## wurtzite AlN (space group P63mc, No. 186), N-site vacancy adjacent to a Ca-for-Al substitution, in the q = -2 charge state
r2SCAN meta-GGA results
remark: such values missed their lab check
initial-state N 1s core-level binding energy shift relative to pristine bulk for an atom 2.7 Å from the defect center (3rd highest value among 3 inequivalent site types at that distance): -1.84 eV
nitrogen 1s initial-state chemical shift in binding energy, referenced to the perfect lattice, for the atom with the 2nd highest value among 3 distinct kinds lying 2.7 Å from the centre of the defect: -1.78 eV
initial-state N 1s ΔBE referenced to the defect-free host (1 atom, distance to defect center 2.7 Å, algebraic maximum over 3 nonequivalent sites at that distance): -1.66 eV
N 1s binding energy shift relative to defect-free bulk in the initial-state approximation (single atom 2.9 Å from the defect centre): -0.76 eV
N 1s binding energy shift relative to defect-free bulk in the initial-state approximation (single atom 3.1 Å from the defect centre): -0.54 eV
N 1s binding energy shift relative to defect-free bulk in the initial-state approximation (single atom 3.2 Å from the defect centre): -0.80 eV

## cubic BN, N-site vacancy adjacent to a Mg-for-B substitution, in the q = -2 charge state
r2SCAN meta-GGA results
remark: such values missed their lab check; the ground state's spin is unsure
initial-state N 1s core-level binding energy shift relative to the pristine crystal, averaged over 2 atoms at 2.3 Å from the defect center (lower value of 2 inequivalent site types at that distance): -2.88 eV
N 1s BE(defective) − BE(pristine), initial state only, single atom, higher-valued of 2 kinds of site at 2.3 Å from the defect centre: -2.72 eV
initial-state N 1s core-level binding-energy shift relative to the perfect crystal (single atom 2.6 Å from the defect center, lower value of the 2 inequivalent sites at that distance): -2.46 eV
mean N 1s BE shift vs. defect-free bulk in the initial-state approximation (2 atoms 2.6 Å from the defect centre, higher-valued of 2 groups at this distance): -0.90 eV
N 1s binding energy shift relative to defect-free bulk in the initial-state approximation (single atom 2.7 Å from the defect centre): -2.52 eV
N 1s binding energy shift relative to defect-free bulk in the initial-state approximation (single atom 3.0 Å from the defect centre): -1.01 eV